Computed values

Crystal  Case  Functional  Remark  Solute segregation energy, referenced to a substitutional site in bulk Cu (negative values favour segregation) [eV]
Ti atom at a Σ9 [1-10] asymmetric tilt boundary with (111)/(-1-15) boundary planes in fcc Cu  substituting on the most compressed Cu site, one solute atom per 1.00 nm²  DFT-r2SCAN  this method missed its lab check  0.33